orthorhombic BaAg$_{2}$GeTe$_{4}$ (space group I222, no. 23) was studied in r²SCAN+rVV10, where its 4d orbital population per Ag atom (occupied states) equals 9.9, its occupied Ag 4d band center relative to the Fermi level equals -4.51 eV, its 5p orbital population per Ba atom (occupied states) equals 6.0, its occupied Ba 5p band center relative to the Fermi level equals -14.05 eV, its 4s orbital population per Ge atom (occupied states) equals 1.4 and its occupied Ge 4s band center relative to the Fermi level equals -10.08 eV.
Within r2SCAN, BaLaAg2 (space group P4/mmm) is found to have a 5p orbital population per Ba atom (occupied states) of 6.0, an occupied Ba 5p band center relative to the Fermi level of -14.39 eV, a 5d orbital population per La atom (occupied states) of 2.5, an occupied La 5d band center relative to the Fermi level of -1.76 eV, a 4f orbital population per La atom (occupied states) of 0.1 and an occupied La 4f band center relative to the Fermi level of -1.76 eV.
tetragonal La$_{2}$Pt$_{3}$Zn$_{4}$In (space group P$\bar{4}$m2, no. 115) was studied in r2SCAN, where its 3d orbital population per Zn atom (occupied states) equals 10, its occupied Zn 3d band center relative to the Fermi level equals -7.44 eV, its 5s orbital population per In atom (occupied states) equals 1.4, its occupied In 5s band center relative to the Fermi level equals -6.08 eV, its 5p orbital population per In atom (occupied states) equals 2.7 and its occupied In 5p band center relative to the Fermi level equals -3.07 eV.
tetragonal CrNi$_{2}$Rh$_{5}$ (space group I4/mmm, no. 139) was studied in r2SCAN, where its 3d orbital population per Cr atom (occupied states) equals 4.9, its occupied Cr 3d band center relative to the Fermi level equals -2.38 eV, its 3d orbital population per Ni atom (occupied states) equals 8.7, its occupied Ni 3d band center relative to the Fermi level equals -2.22 eV, its 4d orbital population per Rh atom (occupied states) equals 8.2 and its occupied Rh 4d band center relative to the Fermi level equals -3.09 eV.
rhombohedral ThRhH$_{6}$ (space group R$\bar{3}$m, no. 166) was studied in r2SCAN, where its 6d orbital population per Th atom (occupied states) equals 2.3, its occupied Th 6d band center relative to the Fermi level equals -5.41 eV, its 5f orbital population per Th atom (occupied states) equals 0.6, its occupied Th 5f band center relative to the Fermi level equals -3.36 eV, its 4d orbital population per Rh atom (occupied states) equals 8.2 and its occupied Rh 4d band center relative to the Fermi level equals -4.64 eV.
Within r²SCAN+U+rVV10, triclinic Cu(C$_{2}$SO$_{4}$F$_{3}$)$_{2}$·4H$_{2}$O (space group P$\bar{1}$, no. 2) is found to have a 3p orbital population per S atom (occupied states) of 1.5, an occupied S 3p band center relative to the valence band maximum of -6.90 eV, a 2p orbital population per O atom (occupied states) of 4.8, an occupied O 2p band center relative to the valence band maximum of -3.52 eV, a 2p orbital population per F atom (occupied states) of 5.2 and an occupied F 2p band center relative to the valence band maximum of -5.66 eV.
Within r2SCAN, CsMoO2(PO4) (space group Fddd) is found to have a 2p orbital population per O atom (occupied states) of 4.9 and an occupied O 2p band center relative to the valence band maximum of -2.49 eV.
monoclinic KPuP$_{2}$S$_{7}$ (space group P2$_{1}$/c, no. 14) was studied in r2SCAN, where its 3p orbital population per K atom (occupied states) equals 6.0, its occupied K 3p band center relative to the valence band maximum equals -13.88 eV, its 6d orbital population per Pu atom (occupied states) equals 1.9, its 5f orbital population per Pu atom (occupied states) equals 5.3, its occupied Pu 5f band center relative to the valence band maximum equals -0.66 eV and its 3p orbital population per P atom (occupied states) equals 2.8.
YbNi2Ge (space group P63/mmc) was studied in r2SCAN, where its 5d orbital population per Yb atom (occupied states) equals 1.9, its occupied Yb 5d band center relative to the Fermi level equals -3.47 eV, its 4f orbital population per Yb atom (occupied states) equals 13.7, its occupied Yb 4f band center relative to the Fermi level equals -0.28 eV, its 3d orbital population per Ni atom (occupied states) equals 8.9 and its occupied Ni 3d band center relative to the Fermi level equals -2.00 eV.
rhombohedral Ag$_{6}$InGa$_{8}$ (space group R$\bar{3}$, no. 148) was studied in r2SCAN, where its 4d orbital population per Ag atom (occupied states) equals 9.8, its occupied Ag 4d band center relative to the Fermi level equals -5.26 eV, its 5s orbital population per In atom (occupied states) equals 1.4, its occupied In 5s band center relative to the Fermi level equals -5.02 eV, its 5p orbital population per In atom (occupied states) equals 1.8 and its occupied In 5p band center relative to the Fermi level equals -3.45 eV.
cubic Tl$_{3}$NbS$_{4}$ (space group I$\bar{4}$3m, no. 217) was studied in r²SCAN+rVV10, where its 6s orbital population per Tl atom (occupied states) equals 1.9, its occupied Tl 6s band center relative to the valence band maximum equals -3.64 eV, its 6p orbital population per Tl atom (occupied states) equals 1.0, its 4d orbital population per Nb atom (occupied states) equals 3.8, its 3p orbital population per S atom (occupied states) equals 4.5 and its occupied S 3p band center relative to the valence band maximum equals -1.63 eV.
rhombohedral NaAg$_{2}$MnBr$_{6}$ (space group R3, no. 146) was studied in r²SCAN+U+rVV10, where its 4d orbital population per Ag atom (occupied states) equals 9.8, its occupied Ag 4d band center relative to the Fermi level equals -3.01 eV, its 3d orbital population per Mn atom (occupied states) equals 5.2, its occupied Mn 3d band center relative to the Fermi level equals -3.64 eV, its 4p orbital population per Br atom (occupied states) equals 5.5 and its occupied Br 4p band center relative to the Fermi level equals -2.42 eV.
Within r2SCAN, trigonal La$_{2}$NiPd$_{3}$Ga$_{2}$ (space group P3m1, no. 156) is found to have a 4d orbital population per Pd atom (occupied states) of 9.2, an occupied Pd 4d band center relative to the Fermi level of -3.52 eV, a 4s orbital population per Ga atom (occupied states) of 1.2, an occupied Ga 4s band center relative to the Fermi level of -6.92 eV, a 4p orbital population per Ga atom (occupied states) of 2.2 and an occupied Ga 4p band center relative to the Fermi level of -2.83 eV.
Sn2(SO4)3 (space group P-1) was studied in r2SCAN, where its 2p orbital population per O atom (occupied states) equals 4.9 and its occupied O 2p band center relative to the valence band maximum equals -3.61 eV.
monoclinic BiBSe$_{3}$O$_{9}$ (space group P2$_{1}$/c, no. 14) was studied in r2SCAN, where its 6s orbital population per Bi atom (occupied states) equals 1.9, its occupied Bi 6s band center relative to the valence band maximum equals -8.09 eV, its 6p orbital population per Bi atom (occupied states) equals 1.2, its occupied Bi 6p band center relative to the valence band maximum equals -4.19 eV, its 2p orbital population per B atom (occupied states) equals 1.0 and its occupied B 2p band center relative to the valence band maximum equals -6.13 eV.
Na2TlCeI6 (space group R3) was studied in r²SCAN+U, where its 5p orbital population per I atom (occupied states) equals 5.4 and its occupied I 5p band center relative to the valence band maximum equals -1.42 eV.
Within r2SCAN, Y6AgS4 (space group Cmcm) is found to have a 4d orbital population per Ag atom (occupied states) of 9.7, an occupied Ag 4d band center relative to the Fermi level of -5.14 eV, a 4d orbital population per Y atom (occupied states) of 2.1, an occupied Y 4d band center relative to the Fermi level of -2.93 eV, a 3p orbital population per S atom (occupied states) of 4.6 and an occupied S 3p band center relative to the Fermi level of -5.40 eV.
Within r²SCAN+U, NiCr2Ti3(PO4)6 (space group P1) is found to have a 3d orbital population per Ni atom (occupied states) of 8.2, an occupied Ni 3d band center relative to the valence band maximum of -3.75 eV, a 3d orbital population per Cr atom (occupied states) of 4.3, an occupied Cr 3d band center relative to the valence band maximum of -1.99 eV, a 3d orbital population per Ti atom (occupied states) of 1.9 and an occupied Ti 3d band center relative to the valence band maximum of -6.46 eV.
tetragonal holmium ruthenium germanide HoRu2Ge2 (space group I4/mmm, #139) was studied in r2SCAN, where its 4p orbital population per Ge atom (occupied states) equals 2.8 and its occupied Ge 4p band center relative to the Fermi level equals -3.60 eV.
Ba4ZnTiTa2O12 (space group I41/amd) was studied in r2SCAN, where its 5p orbital population per Ba atom (occupied states) equals 5.9, its occupied Ba 5p band center relative to the valence band maximum equals -10.58 eV, its 3d orbital population per Zn atom (occupied states) equals 9.9, its occupied Zn 3d band center relative to the valence band maximum equals -4.36 eV, its 3d orbital population per Ti atom (occupied states) equals 2.0 and its occupied Ti 3d band center relative to the valence band maximum equals -3.40 eV.
Within r2SCAN, tetragonal Sr$_{2}$Ir$_{3}$InSn$_{4}$ (space group P$\bar{4}$m2, no. 115) is found to have a 5d orbital population per Ir atom (occupied states) of 8.3, an occupied Ir 5d band center relative to the Fermi level of -2.29 eV, a 5s orbital population per In atom (occupied states) of 1.1, an occupied In 5s band center relative to the Fermi level of -6.50 eV, a 5p orbital population per In atom (occupied states) of 2.3 and an occupied In 5p band center relative to the Fermi level of -3.87 eV.
Within r2SCAN, MnPd6Sb (space group P4/mmm) is found to have a 5p orbital population per Sb atom (occupied states) of 3.0 and an occupied Sb 5p band center relative to the Fermi level of -4.92 eV.
monoclinic La$_{4}$RuSi (space group C2/c, no. 15) was studied in r2SCAN, where its 5d orbital population per La atom (occupied states) equals 2.2, its occupied La 5d band center relative to the Fermi level equals -1.62 eV, its 4f orbital population per La atom (occupied states) equals 0.2, its occupied La 4f band center relative to the Fermi level equals -1.41 eV, its 4d orbital population per Ru atom (occupied states) equals 7.3 and its occupied Ru 4d band center relative to the Fermi level equals -2.12 eV.
Within r2SCAN, Li2PtP2 (space group P4/mbm) is found to have a 5d orbital population per Pt atom (occupied states) of 8.9, an occupied Pt 5d band center relative to the Fermi level of -4.95 eV, a 3p orbital population per P atom (occupied states) of 3.9 and an occupied P 3p band center relative to the Fermi level of -4.99 eV.